Calculated properties

PET-MAD-S 1.6 (machine-learned potential) predicts that Ba2SrPbTe2S2 in P2/m (remark: doubtful: the cell and its end members may not have kept one structure) has a mixing energy relative to Ba$_{2}$SrPbTe$_{4}$ and Ba$_{2}$SrPbS$_{4}$ in the P2/m structure of 79.16 meV/atom.